Relaxed structures from a DFT study of these cases:
- an O vacancy with added Cl near the interface of monoclinic HfO2(001) on amorphous SiO2
- an O vacancy near the interface of monoclinic HfO2(001) on amorphous SiO2

They can include metastable forms and reference structures, such as a clean host or a free molecule. Learned potentials proposed many of the starting structures, and made any amorphous part.

A periodic cell (ClHf50O177Si39, charge +1), relaxed in r2SCAN:
267
Lattice="11.4649 0 0 0.1224 11.5557 0 0 0 26.6217" pbc="T T T"
O 0.535 4.069 0.032
O 10.501 1.819 0.084
O 2.891 8.637 0.07
O 7.948 8.836 0.098
O 3.461 11.317 0.08
O 1.189 6.724 0.198
O 6.164 4.161 0.3
O 2.794 2.293 0.501
O 9.652 5.284 0.514
O 0.6 9.306 0.497
O 7.456 0.247 0.615
O 5.481 7.018 0.712
Hf 5.683 11.395 0.688
Hf 3.575 6.779 0.922
Hf 10.009 9.005 0.957
Hf 0.793 2.226 1.196
Hf 7.779 4.48 1.23
Hf 9.136 0.773 1.381
Hf 4.742 3.185 1.377
Hf 2.426 10.091 1.53
Hf 0.152 5.574 1.561
Hf 6.844 7.975 1.658
O 1.212 0.306 1.763
O 8.325 2.675 1.801
O 3.647 4.907 1.756
O 5.886 9.717 1.89
O 10.653 7.345 1.988
O 5.497 1.445 2.366
O 7.768 6.157 2.449
O 10.153 10.681 2.392
O 0.938 3.764 2.524
O 3.313 8.348 2.553
O 10.835 1.739 2.721
O 8.636 8.658 2.705
O 6.32 4.011 2.826
O 1.691 6.261 2.821
O 3.89 10.962 2.759
O 3.557 2.84 3.212
O 10.342 5.103 3.207
O 8.159 0.545 3.271
O 1.274 9.729 3.258
O 5.893 7.555 3.473
Hf 0.365 11.551 3.629
Hf 7.175 2.284 3.677
Hf 2.652 4.612 3.68
Hf 9.522 6.96 3.685
Hf 4.865 9.34 3.733
Hf 4.015 1.05 4.012
Hf 10.889 3.348 4.125
Hf 1.808 7.926 4.111
Hf 8.695 10.291 4.073
Hf 6.343 5.677 4.16
O 1.978 0.77 4.401
O 8.887 3.026 4.496
O 4.355 5.339 4.512
O 11.259 7.552 4.546
O 6.686 10.007 4.453
O 5.903 1.3 5.039
O 10.581 10.537 5.035
O 1.339 3.63 5.086
O 8.243 5.92 5.099
O 3.686 8.232 5.157
O 11.189 1.461 5.316
O 8.975 8.377 5.349
O 4.407 10.716 5.341
O 6.639 3.768 5.403
O 2.108 6.077 5.415
O 3.639 2.073 5.891
O 10.527 4.4 5.919
O 1.4 8.982 5.903
O 8.316 11.294 5.905
O 5.986 6.599 6.039
Hf 1.642 1.719 6.252
Hf 8.521 4.045 6.331
Hf 10.887 8.63 6.301
Hf 6.319 10.953 6.282
Hf 3.969 6.341 6.383
Hf 9.942 0.41 6.676
Hf 5.369 2.727 6.729
Hf 0.809 5.054 6.747
Hf 3.148 9.639 6.73
Hf 7.732 7.34 6.752
O 2.199 11.442 7.044
O 9.018 2.235 7.119
O 6.752 9.112 7.099
O 4.491 4.556 7.239
O 11.382 6.869 7.206
O 10.924 10.273 7.644
O 6.26 1.029 7.671
O 1.719 3.35 7.694
O 8.586 5.651 7.749
O 4.041 7.948 7.777
O 0.16 1.283 7.922
O 4.819 10.512 7.931
O 7.058 3.598 8.033
O 9.387 8.186 7.985
O 2.492 5.886 8.052
O 8.866 0.08 8.467
O 4.303 2.389 8.543
O 11.156 4.688 8.534
O 2.039 9.291 8.502
O 6.651 7.008 8.691
Hf 7.995 1.843 8.91
Hf 1.142 11.114 8.867
Hf 3.362 4.169 8.986
Hf 10.296 6.538 8.996
Hf 5.737 8.829 8.951
Hf 4.748 0.555 9.3
Hf 0.251 2.89 9.295
Hf 9.431 9.825 9.313
Hf 7.125 5.212 9.411
Hf 2.552 7.55 9.429
O 2.74 0.236 9.691
O 7.449 9.602 9.687
O 9.746 2.433 9.832
O 0.58 7.056 9.912
O 5.181 4.527 10.135
O 11.334 10.097 10.228
O 6.594 0.97 10.309
O 2.051 3.182 10.294
O 8.978 5.522 10.351
O 4.5 7.703 10.414
O 7.556 3.385 10.544
O 5.191 10.251 10.505
O 0.483 0.986 10.563
O 2.927 5.617 10.649
O 9.717 7.978 10.672
O 9.04 11.054 10.999
O 4.277 1.642 11.089
O 11.315 4.089 11.069
O 2.172 8.777 11.1
Hf 9.392 3.79 11.404
Hf 5.914 2.677 11.471
O 6.697 6.041 11.539
Hf 2.315 1.179 11.57
Hf 4.685 5.954 11.73
Hf 0.134 8.211 11.675
Hf 7.169 10.535 11.659
Hf 10.799 11.403 11.831
Hf 3.916 9.442 11.87
Hf 1.554 4.671 12.036
O 7.377 8.712 12.212
Hf 8.372 7.05 12.319
O 3.016 11.061 12.335
O 1.437 6.913 12.658
O 2.401 2.956 12.822
O 4.893 3.866 12.761
O 11.02 9.74 12.752
O 6.942 2.127 13.045
O 5.498 10.671 13.041
O 0.757 0.581 13.136
O 9.139 4.882 13.072
O 10.412 6.966 13.055
O 4.019 7.733 13.052
Cl 9.851 2.007 13.162
O 3.232 5.447 13.331
O 8.166 11.318 13.369
O 0.323 4.72 13.561
Si 3.79 3.046 13.673
Si 2.704 6.942 13.666
O 4.218 1.466 13.76
Si 10.437 5.513 13.891
Si 7.705 1.139 14.06
Si 4.878 0.064 14.231
O 8.067 7.028 14.306
O 1.667 9.801 14.327
Si 0.94 11.282 14.497
O 6.223 0.585 15.081
O 10.916 11.068 15.138
O 3.577 3.513 15.163
O 2.321 7.422 15.163
O 4.178 10.804 15.324
O 8.123 1.807 15.522
O 10.292 5.334 15.492
O 8.977 9.181 15.538
O 1.746 0.447 15.634
Si 1.608 8.809 15.625
Si 8.223 7.74 15.733
O 11.515 8.658 15.992
Si 10.365 9.819 16.038
Si 6.736 1.573 16.37
O 6.76 7.925 16.378
Si 2.994 11.098 16.392
O 5.773 2.85 16.481
Si 4.36 3.67 16.548
O 4.598 5.247 16.719
O 2.385 9.639 16.8
O 9.017 6.939 16.928
Si 10.199 5.844 17.029
O 0.137 6.514 17.469
O 10.185 10.354 17.537
O 3.473 0.398 17.608
O 4.539 7.775 17.623
O 3.374 3.073 17.664
O 6.87 0.846 17.777
Si 6.056 8.35 17.752
O 6.223 9.944 17.843
Si 4.139 6.232 17.922
O 9.945 4.713 18.203
O 2.576 6.099 18.177
Si 3.011 1.717 18.452
O 1.434 1.598 18.725
Si 1.118 6.427 18.744
Si 6.865 11.097 18.768
O 6.637 7.73 19.149
Si 9.95 10.636 19.099
O 4.976 5.697 19.195
O 8.344 10.767 19.343
O 10.607 0.429 19.496
O 1.163 7.815 19.544
Si 10.663 4.421 19.666
O 0.591 5.246 19.705
O 3.904 1.761 19.778
Si 0.299 1.477 19.883
O 5.794 11.316 19.947
O 10.998 2.881 19.957
Si 6.128 6.461 20.023
O 10.601 9.446 19.989
O 7.364 5.477 20.297
Si 0.606 8.97 20.498
O 1.697 10.183 20.467
Si 4.726 0.786 20.762
O 9.766 4.891 20.925
O 1.074 1.039 21.259
O 5.798 1.694 21.546
Si 8.297 5.027 21.54
O 5.441 6.833 21.454
O 3.568 0.017 21.625
Si 2.086 11.268 21.627
O 5.212 4.198 21.965
O 0.498 8.466 22.038
O 7.731 3.593 22.11
Si 6.233 3.004 22.367
Si 5.019 5.706 22.542
O 8.269 6.194 22.686
O 3.527 5.823 23.085
O 1.618 10.61 23.051
Si 0.689 9.299 23.412
O 5.979 5.838 23.841
O 6.079 2.502 23.908
Si 7.375 6.603 23.992
O 10.71 9.74 23.967
O 10.152 0.664 24.307
O 1.703 4.668 24.343
O 7.107 8.169 24.252
O 11.237 2.963 24.394
Si 3.212 5.165 24.541
O 8.246 10.437 24.505
O 3.553 1.422 24.577
O 1.32 8.375 24.579
O 10.699 5.481 24.737
Si 9.785 10.75 24.798
Si 4.822 2.432 24.9
O 4.136 3.884 24.931
Si 0.326 4.34 25.041
Si 11.103 1.588 25.184
O 8.133 6.019 25.308
Si 7.259 9.412 25.294
O 1.142 1.062 25.659
O 3.45 6.215 25.69
O 5.923 10.181 25.73
Si 9.682 6.198 25.762
Si 2.776 1.087 25.963
O 10.146 7.704 26
Si 1.389 8.205 26.178
O 5.23 1.826 26.37
O 9.968 10.759 26.417

A periodic cell (ClHf50O177Si39, net moment 1 μB), relaxed in r2SCAN:
267
Lattice="11.4649 0 0 0.1224 11.5557 0 0 0 26.6217" pbc="T T T"
O 0.52 4.107 0.04
O 10.469 1.876 0.104
O 2.862 8.667 0.097
O 7.91 8.847 0.093
O 3.419 11.346 0.064
O 1.163 6.748 0.213
O 6.14 4.183 0.282
O 2.761 2.318 0.495
O 9.605 5.32 0.492
O 0.559 9.329 0.516
O 7.421 0.263 0.634
O 5.44 7.013 0.748
Hf 5.647 11.418 0.673
Hf 3.528 6.793 0.942
Hf 9.968 9.03 0.972
Hf 0.761 2.247 1.212
Hf 7.742 4.501 1.232
Hf 9.103 0.798 1.402
Hf 4.707 3.211 1.362
Hf 2.385 10.121 1.545
Hf 0.106 5.596 1.573
O 3.584 4.91 1.731
Hf 6.799 8.001 1.666
O 1.163 0.326 1.761
O 8.28 2.694 1.794
O 5.82 9.732 1.865
O 10.602 7.364 1.99
O 5.448 1.462 2.338
O 10.111 10.696 2.407
O 0.887 3.785 2.532
O 7.728 6.175 2.454
O 3.267 8.36 2.562
O 10.79 1.758 2.728
O 8.589 8.681 2.709
O 6.267 4.033 2.802
O 1.647 6.279 2.817
O 3.842 10.981 2.753
O 3.524 2.866 3.212
O 10.302 5.125 3.218
O 8.131 0.572 3.294
O 1.236 9.751 3.275
O 5.873 7.592 3.49
Hf 0.184 0.011 3.647
Hf 7.117 2.305 3.67
Hf 2.595 4.626 3.685
Hf 9.466 6.977 3.7
Hf 4.81 9.355 3.733
Hf 3.951 1.065 4.008
Hf 10.835 3.361 4.142
Hf 1.752 7.937 4.123
Hf 8.646 10.304 4.094
Hf 6.295 5.692 4.158
O 1.913 0.803 4.381
O 6.628 10.05 4.426
O 8.83 3.066 4.471
O 4.297 5.404 4.453
O 11.204 7.564 4.549
O 5.843 1.314 5.011
O 10.532 10.55 5.047
O 1.29 3.639 5.087
O 8.201 5.928 5.108
O 3.629 8.249 5.15
O 11.121 1.47 5.319
O 4.339 10.725 5.329
O 6.573 3.781 5.359
O 2.04 6.08 5.411
O 8.923 8.384 5.358
O 3.571 2.038 5.886
O 1.342 8.954 5.93
O 8.259 11.255 5.946
O 10.479 4.366 5.966
O 5.936 6.569 6.048
Hf 1.568 1.739 6.261
Hf 8.453 4.046 6.33
Hf 10.825 8.614 6.33
Hf 6.25 10.951 6.278
Hf 3.906 6.349 6.368
Hf 9.88 0.415 6.7
Hf 5.296 2.745 6.692
Hf 3.09 9.647 6.735
Hf 0.757 5.063 6.782
Hf 7.677 7.335 6.778
O 2.093 11.431 7.006
O 8.891 2.198 7.057
O 4.327 4.519 7.111
O 6.668 9.097 7.055
O 11.29 6.852 7.223
O 6.186 1.041 7.627
O 1.633 3.342 7.696
O 10.86 10.261 7.65
O 8.566 5.633 7.769
O 3.985 7.945 7.753
O 0.072 1.296 7.92
O 4.76 10.511 7.908
O 6.98 3.625 7.967
O 2.433 5.908 8.046
O 9.325 8.188 8.016
O 4.257 2.428 8.513
O 2.012 9.301 8.536
O 8.862 0.105 8.555
O 11.177 4.722 8.633
O 6.658 7.027 8.676
Hf 1.066 11.116 8.842
Hf 7.882 1.881 8.891
Hf 5.638 8.789 8.919
Hf 3.299 4.194 8.965
Hf 10.199 6.492 9.055
Hf 4.702 0.598 9.254
Hf 0.134 2.881 9.344
Hf 9.358 9.812 9.335
Hf 7.077 5.18 9.424
Hf 2.495 7.542 9.459
O 2.683 0.274 9.599
O 9.595 2.638 9.69
O 7.381 9.552 9.65
O 5.059 4.894 9.824
O 0.523 7.032 9.922
O 6.593 0.819 10.198
O 11.278 10.052 10.202
O 1.989 3.165 10.297
O 8.927 5.405 10.434
O 4.42 7.724 10.375
O 0.405 0.945 10.518
O 7.292 3.304 10.522
O 5.105 10.206 10.49
O 2.793 5.583 10.68
O 9.686 7.895 10.704
O 4.314 1.601 11.029
O 2.094 8.69 11.184
O 8.967 10.938 11.181
O 11.2 3.797 11.309
Hf 2.316 1.154 11.472
O 6.679 6.097 11.505
Hf 6.99 10.453 11.549
Hf 9.174 3.568 11.562
Hf 4.677 5.851 11.642
Hf 0.157 8.038 11.729
Hf 6.126 2.14 11.814
Hf 10.809 11.253 11.789
Hf 1.538 4.492 12.041
Hf 3.903 9.395 11.95
Hf 8.355 7.031 12.261
O 7.54 8.746 12.304
O 3.057 11.086 12.26
O 4.993 3.854 12.487
O 6.786 0.525 12.82
O 2.531 2.809 12.792
O 1.406 6.787 12.801
O 10.998 9.583 12.75
O 10.377 6.544 12.971
O 4.034 7.552 12.967
O 0.733 0.447 13.052
O 7.57 3.111 13.062
O 5.454 10.282 13.123
O 3.258 5.267 13.304
Si 3.967 3.077 13.536
O 4.808 1.643 13.568
O 0.522 4.505 13.732
Si 2.772 6.773 13.67
Cl 9.905 1.633 13.799
O 9.388 4.377 13.961
Si 5.518 0.141 14.063
Si 10.715 5.377 14.107
O 1.836 9.669 14.206
O 8.092 6.863 14.274
Si 8.514 3.059 14.355
Si 1.078 11.143 14.4
O 3.701 3.406 15.06
O 11.109 10.857 15.135
O 4.489 11.196 15.15
O 2.553 7.332 15.173
O 6.599 0.61 15.254
O 1.89 0.397 15.45
O 9.346 8.82 15.541
Si 1.944 8.782 15.588
O 10.858 5.67 15.682
Si 8.302 7.566 15.7
O 7.996 2.729 15.825
Si 10.627 9.63 16.088
O 0.449 8.63 16.166
Si 3.289 11.222 16.171
O 6.891 8.036 16.315
Si 6.803 1.697 16.407
Si 4.265 3.623 16.536
O 2.845 9.693 16.575
O 5.602 2.734 16.71
O 4.496 5.213 16.672
O 8.856 6.589 16.907
Si 10.274 5.882 17.179
O 3.522 0.483 17.511
O 4.609 7.77 17.471
O 10.274 10.261 17.521
O 3.144 3.126 17.583
Si 6.1 8.405 17.663
O 7.158 0.927 17.787
Si 4.087 6.275 17.826
O 6.258 10.005 17.789
O 11.335 6.821 17.953
O 2.493 6.245 18.051
O 10.131 4.58 18.17
Si 2.976 1.73 18.38
O 1.422 1.504 18.729
Si 6.97 11.149 18.691
Si 1.138 6.475 18.895
O 4.893 5.767 19.137
O 6.62 7.758 19.078
Si 10.014 10.553 19.08
O 8.404 10.666 19.304
O 10.629 0.359 19.528
O 3.912 1.813 19.684
Si 10.756 4.361 19.684
O 0.712 5.156 19.737
O 1.379 7.737 19.842
Si 0.32 1.414 19.91
Si 6.085 6.498 19.948
O 10.7 9.362 19.948
O 5.876 11.41 19.853
O 11.03 2.825 20.036
O 7.325 5.508 20.224
O 1.75 10.188 20.513
Si 0.677 8.966 20.582
Si 4.767 0.849 20.656
O 9.76 4.908 20.841
O 1.107 1.028 21.293
O 5.415 6.869 21.391
O 5.812 1.768 21.463
Si 8.285 5.074 21.457
O 3.638 0.063 21.556
Si 2.165 11.287 21.644
O 5.176 4.244 21.925
O 7.708 3.663 22.074
O 0.466 8.552 22.129
Si 6.212 3.059 22.321
Si 5.002 5.755 22.497
O 8.269 6.259 22.591
O 3.524 5.882 23.08
O 1.728 10.643 23.09
Si 0.734 9.387 23.477
O 5.992 5.882 23.772
O 6.034 2.527 23.853
Si 7.388 6.649 23.915
O 10.781 9.874 24.045
O 7.103 8.207 24.214
O 10.07 0.755 24.345
O 1.708 4.698 24.344
O 11.217 3.022 24.402
Si 3.213 5.216 24.536
O 8.254 10.448 24.508
O 3.505 1.473 24.563
O 1.329 8.411 24.613
O 10.721 5.544 24.741
Si 9.769 10.822 24.838
Si 4.794 2.466 24.872
O 4.138 3.933 24.913
Si 0.329 4.39 25.051
Si 11.062 1.656 25.201
O 8.146 6.05 25.22
Si 7.246 9.431 25.282
O 1.098 1.1 25.654
Si 9.667 6.24 25.744
O 3.434 6.263 25.689
O 5.911 10.212 25.703
Si 2.737 1.12 25.952
O 10.119 7.748 25.996
Si 1.362 8.232 26.208
O 5.204 1.853 26.338
O 9.933 10.815 26.456

A periodic cell (ClHf50O177Si39, charge -1), relaxed in r2SCAN:
267
Lattice="11.4649 0 0 0.1224 11.5557 0 0 0 26.6217" pbc="T T T"
O 0.518 4.088 0.01
O 10.465 1.842 0.054
O 2.865 8.656 0.059
O 7.92 8.863 0.104
O 3.431 11.325 0.059
O 1.181 6.724 0.196
O 6.095 4.177 0.253
O 2.749 2.302 0.47
O 9.627 5.281 0.53
O 0.565 9.303 0.488
O 7.43 0.256 0.6
O 5.458 7.024 0.717
Hf 5.651 11.421 0.668
Hf 3.546 6.79 0.899
Hf 9.97 9.026 0.959
Hf 0.749 2.243 1.183
Hf 7.705 4.51 1.197
Hf 4.687 3.203 1.349
Hf 9.098 0.806 1.376
Hf 2.385 10.108 1.527
Hf 0.113 5.591 1.564
O 1.164 0.324 1.733
O 8.264 2.701 1.747
O 3.575 4.917 1.705
Hf 6.804 8.003 1.67
O 5.823 9.74 1.854
O 10.605 7.365 1.97
O 5.443 1.458 2.317
O 7.725 6.175 2.432
O 10.103 10.701 2.365
O 0.887 3.779 2.504
O 3.267 8.36 2.533
O 10.781 1.761 2.693
O 8.592 8.683 2.716
O 3.833 10.982 2.742
O 6.258 4.04 2.776
O 1.641 6.284 2.81
O 3.521 2.874 3.191
O 10.332 5.153 3.226
O 1.231 9.759 3.246
O 8.133 0.586 3.275
O 5.865 7.599 3.474
Hf 0.186 0.021 3.622
Hf 7.115 2.322 3.657
Hf 2.597 4.641 3.673
Hf 9.48 6.991 3.703
Hf 4.807 9.369 3.727
Hf 3.948 1.073 4
Hf 10.831 3.372 4.121
Hf 1.753 7.95 4.112
Hf 8.639 10.319 4.089
Hf 6.299 5.701 4.151
O 1.906 0.813 4.364
O 8.821 3.106 4.42
O 4.299 5.411 4.44
O 6.624 10.061 4.416
O 11.205 7.609 4.528
O 5.841 1.335 4.995
O 10.527 10.588 5.017
O 1.291 3.668 5.06
O 8.202 5.953 5.082
O 3.629 8.277 5.135
O 11.119 1.5 5.289
O 6.567 3.804 5.342
O 4.341 10.754 5.314
O 2.051 6.116 5.384
O 8.935 8.405 5.383
O 3.562 2.067 5.862
O 10.471 4.366 5.935
O 1.34 8.991 5.904
O 8.256 11.253 5.942
O 5.944 6.588 6.032
Hf 1.56 1.761 6.252
Hf 8.447 4.08 6.317
Hf 10.832 8.645 6.342
Hf 6.244 10.965 6.282
Hf 3.909 6.371 6.359
Hf 9.877 0.463 6.673
Hf 5.281 2.769 6.689
Hf 0.744 5.102 6.743
Hf 3.082 9.685 6.732
Hf 7.684 7.35 6.792
O 8.827 2.209 6.981
O 6.66 9.11 7.043
O 2.095 11.471 6.998
O 4.328 4.546 7.11
O 11.258 6.875 7.163
O 6.176 1.064 7.617
O 10.845 10.306 7.634
O 1.618 3.368 7.676
O 8.545 5.654 7.732
O 3.979 7.971 7.737
O 0.06 1.323 7.889
O 4.76 10.538 7.899
O 6.943 3.657 7.963
O 2.428 5.931 8.01
O 9.336 8.203 8.114
O 8.869 0.18 8.539
O 4.236 2.448 8.501
O 11.18 4.785 8.538
O 2.008 9.345 8.502
O 6.623 7.04 8.667
Hf 7.846 1.939 8.872
Hf 5.629 8.815 8.919
Hf 1.058 11.152 8.858
Hf 3.266 4.215 8.969
Hf 10.226 6.515 9.098
Hf 4.711 0.63 9.278
Hf 0.128 2.95 9.306
Hf 9.351 9.939 9.325
Hf 7.008 5.205 9.427
Hf 2.5 7.566 9.425
O 9.562 2.767 9.527
O 2.696 0.275 9.601
O 7.375 9.597 9.593
O 0.519 7.223 9.806
O 4.998 4.886 9.865
O 6.603 0.878 10.208
O 11.25 10.118 10.226
O 1.978 3.184 10.299
O 8.818 5.519 10.359
O 4.435 7.731 10.377
O 0.428 0.987 10.488
O 7.288 3.31 10.547
O 5.112 10.238 10.477
O 2.718 5.635 10.66
O 4.315 1.633 11.042
O 11.194 4.134 11.044
O 9.797 7.745 10.991
O 2.145 8.789 11.107
O 8.942 10.859 11.162
Hf 2.312 1.157 11.477
Hf 9.196 3.618 11.478
Hf 6.997 10.398 11.542
O 6.597 6.017 11.573
Hf 0.205 8.414 11.632
Hf 4.576 5.855 11.679
Hf 10.57 0.035 11.895
Hf 6.13 2.174 11.886
O 9.857 1.906 12.017
Hf 3.932 9.415 11.953
Hf 1.424 4.48 12.053
O 7.379 8.596 12.158
Hf 8.329 6.912 12.265
O 3.051 11.091 12.288
O 4.935 3.858 12.595
O 6.657 0.483 12.8
O 2.496 2.801 12.77
O 1.102 6.888 12.807
O 11.005 9.791 12.809
O 3.84 7.562 12.927
O 9.49 5.079 13.012
O 0.734 0.565 13.123
O 7.688 2.972 13.129
O 5.459 10.19 13.13
O 3.029 5.325 13.27
O 4.706 1.572 13.617
Si 3.898 3.004 13.569
Si 2.531 6.83 13.617
O 0.348 4.154 13.694
Si 5.456 0.064 14.071
Cl 9.136 0.479 14.242
Si 10.304 4.256 14.228
O 1.813 9.696 14.239
O 8.506 7.133 14.267
Si 8.697 2.53 14.354
Si 1.152 11.224 14.432
O 3.596 3.429 15.061
O 2.428 7.336 15.153
O 4.5 10.965 15.154
O 6.456 0.573 15.29
O 2.07 0.469 15.395
O 11.361 10.971 15.43
Si 1.868 8.79 15.612
O 9.339 9.17 15.698
O 7.992 2.569 15.838
O 10.377 4.782 15.758
Si 8.602 7.717 15.751
O 0.395 8.596 16.246
Si 3.328 11.162 16.185
Si 10.72 9.762 16.273
Si 6.739 1.683 16.4
O 7.131 7.853 16.416
Si 4.196 3.608 16.53
O 2.768 9.68 16.628
O 5.555 2.761 16.671
O 4.378 5.202 16.689
O 9.402 6.835 16.881
Si 10.422 5.615 17.126
O 0.458 6.153 17.432
O 3.598 0.433 17.516
O 4.8 7.719 17.507
O 3.109 3.069 17.6
Si 6.296 8.335 17.698
O 7.036 0.94 17.816
O 6.397 9.939 17.761
O 10.445 10.297 17.759
Si 4.286 6.236 17.916
Si 2.997 1.66 18.382
O 10.066 4.72 18.461
O 2.813 6.319 18.537
O 1.451 1.381 18.745
Si 6.949 11.146 18.688
Si 1.244 6.43 18.814
O 5.29 5.629 19.035
O 6.802 7.76 19.155
Si 9.993 10.697 19.241
O 0.933 7.892 19.409
O 8.384 10.778 19.359
O 10.553 0.547 19.637
O 3.914 1.769 19.704
O 5.819 11.313 19.838
Si 10.839 4.451 19.882
O 0.722 5.352 19.904
Si 0.382 1.447 19.96
Si 6.302 6.455 19.976
O 11.287 2.935 20.113
O 10.588 9.588 20.264
O 7.555 5.529 20.353
Si 0.601 8.979 20.529
O 1.768 10.122 20.475
Si 4.77 0.788 20.657
O 9.902 4.823 21.149
O 1.154 0.971 21.323
O 5.846 1.699 21.449
O 5.475 6.788 21.353
Si 8.39 5.02 21.637
Si 2.186 11.206 21.626
O 3.779 11.549 21.567
O 5.21 4.184 21.897
O 0.591 8.397 22.048
O 7.732 3.604 22.153
Si 6.228 2.993 22.318
Si 5.026 5.695 22.464
O 8.322 6.188 22.781
O 3.535 5.837 23.02
O 1.74 10.534 23.056
Si 0.746 9.269 23.404
O 6.011 2.476 23.848
O 5.971 5.823 23.777
O 10.773 9.777 23.923
Si 7.35 6.59 24.029
O 10.122 0.68 24.282
O 1.659 4.766 24.312
O 7.064 8.151 24.282
O 11.256 2.972 24.37
O 3.493 1.426 24.547
Si 3.193 5.208 24.488
O 8.273 10.385 24.462
O 1.309 8.331 24.587
O 10.629 5.465 24.738
Si 9.804 10.743 24.765
Si 4.763 2.438 24.853
O 4.079 3.893 24.854
Si 0.305 4.365 25.026
Si 11.078 1.6 25.161
Si 7.252 9.423 25.288
O 8.066 6.003 25.374
O 1.102 1.043 25.634
O 3.461 6.246 25.643
O 5.924 10.223 25.688
Si 9.638 6.194 25.782
Si 2.733 1.088 25.943
O 10.097 7.704 25.986
Si 1.366 8.206 26.186
O 5.181 1.844 26.324
O 9.964 10.76 26.382
